compound; system; method; remark; average static electronic dipole polarizability [Å³]
gaseous AsFCl; name: chlorofluoroarsenic; ωB97M-V without VV10//ωB97X-D3(BJ); not checked against measurements; 6.67
gaseous GeH2(py); name: dihydrido(pyridine)germanium; ωB97M-V without VV10//ωB97X-D3(BJ); not checked against measurements; 15.8
gaseous ZrCl3(SMe); name: trichloro(methanethiolato)zirconium; ωB97M-V without VV10//ωB97X-D3(BJ); not checked against measurements; 17.3
gaseous W(CO)5(PH3); name: pentacarbonyl(phosphine)tungsten; ωB97M-V without VV10//ωB97X-D3(BJ); not checked against measurements; 23.4
gaseous Ta(NEt)Cl3; name: trichloro(ethylimido)tantalum; ωB97M-V without VV10//ωB97X-D3(BJ); not checked against measurements; 17.4
gaseous SiH(SH); name: hydrido(sulfanyl)silicon; ωB97M-V without VV10//ωB97X-D3(BJ); not checked against measurements; 8.27
gaseous HfMeCl3; name: trichloro(methyl)hafnium; ωB97M-V without VV10//ωB97X-D3(BJ); not checked against measurements; 14.0
gaseous ZnH(iPr); name: hydrido(isopropyl)zinc; ωB97M-V without VV10//ωB97X-D3(BJ); not checked against measurements; 9.80